{"compound": "TlSmTe2", "space_group": "R-3m", "system": "at 300 kelvin", "method": "r2SCAN+rVV10", "wavenumber below which vibrational modes carry 50% of the heat current [cm-1]": 28, "wavenumber below which vibrational modes carry 90% of the heat current [cm-1]": 98}
{"compound": "thiospinel Co2MnS4", "system": "at 600 kelvin", "method": "DFT (r2SCAN)", "wavenumber below which vibrational modes carry 50% of the heat current [cm-1]": 77, "wavenumber below which vibrational modes carry 90% of the heat current [cm-1]": 199}